In experiments on unstrained GeSe2 (P21/c), the band gap is 2.5 eV (crystalline).
Task: estimate the DFT-HSE06 result for cristobalite-like germanium diselenide (I$\bar{4}$2d, #122) (uniaxially strained by -2.4% along [100]).
Answer: calculated minimum direct band gap 2.429 eV

Task: estimate the PBE0@PBE result for CdMg$_2$O$_4$Zn (P4mm, #99).
Answer: calculated minimum direct band gap 4.369 eV